Q: What does RPBE on rescaled r²SCAN geometries give for C at a vacancy trap on the Ta sublattice of N5Ta4 in I4/m (C (1 N neighbours), off-lattice host N, energy incl. vacancy formation, C delivered from CH4 with H2 released, μ_Ta = pure Ta) (remark: not checked against measurements; a site further from the vacancy may bind it more)?
A: The dissolution energy neglecting zero-point vibrations is 6.21 eV and the energy of solution corrected for zero-point vibrations using r2SCAN frequencies is 5.71 eV.

Q: What does r2SCAN meta-GGA give for Pt on Al's site in Mo3Al in Pm-3n (remark: not checked against measurements)?
A: The defect formation energy of dissolved Pt, chemical potentials fixed by bulk Pt and bulk Al is 0.71 eV.